DFT results

Formula; Symmetry; Case; Functional; Remark; Result
SbP3O4F4; P1, No. 1; lattice fixed to that of AsP3O4F4; r2SCAN+D3(BJ); -; "mean distance to the nearest neighbour 1.654 Å; mean distance from the Sb site to its 3 nearest neighbours 1.972 Å"
BiGaO3; Cm, No. 8; pressure: 6 GPa; r2SCAN; without LO-TO splitting; top optical phonon 677 cm-1
rutile-type zirconium(IV) oxide; -; +3% (001) biaxial strain; r2SCAN; -; "energy relative to the unstrained cell 23.29 meV/atom; mean in-plane stress, positive in tension 9.524 GPa"
zinc-blende magnesium selenide; -; -1.5% (110) biaxial strain; PBEsol; without LO-TO splitting; top optical phonon 278 cm-1
Zr2Nb2CN3; P4mm, No. 99; -; WC; -; density of states within about 0.2 eV of the Fermi level 0.350 states/eV per atom
Ba2BeN2; I4/mmm, No. 139; under uniaxial strain of -1.5% in the [100] direction; PBEsol; -; lowest optical phonon at the zone centre (negative if imaginary) 64.38 cm⁻¹
orthorhombic nickel monosilicide; Pnma, No. 62; -1% (100) biaxial strain; r2SCAN; -; lowest optical phonon at the zone centre (negative if imaginary) 166.8 cm⁻¹
Pt10PbGe; P-1; -; r2SCAN; -; density of states within about 0.4 eV of the Fermi level 0.721 states/eV per atom
Al3InS2Se4; P1, No. 1; -; LDA; -; volume 23.8 Å³/atom
Cd2SnO4; Pbam; +2.4% shear strain between [001] and [010]; CHGNet 0.3.0+D3(BJ) (machine-learned potential); without LO-TO splitting; top optical phonon 540 cm-1
TaNbWMo; F-43m, No. 216; -; MS2; -; calculated band gap 0.00 eV
AlIn3NP3; Cm, No. 8; +3.6% shear deformation between [100] and [010]; PET-MAD-S 1.6 (machine-learned potential); -; lowest optical phonon at the zone centre (negative if imaginary) 59.74 cm⁻¹